First-principles data

Ti$_{2}$CN (space group R-3m, #166), W dopant on a Ti site (next to 6 N), 6.25% W by r2SCAN -> near-Fermi-level density of states (DOS, window half-width ≈ 0.4 eV) 0.318 states/eV per atom
TiNbC (space group P3m1, #156) by PBE -> near-Fermi-level density of states (DOS, window half-width ≈ 0.4 eV) 0.801 states/eV per atom